DFT results

At the r2SCAN, initial state alone level, BiPd$_{2}$ in #194 (element: Bi) shows an average bismuth 4f7/2 XPS binding energy (initial-state estimate) of 157.19 eV and a maximum Bi 4f7/2 BE difference between sites (initial-state estimate) of 0.00 eV.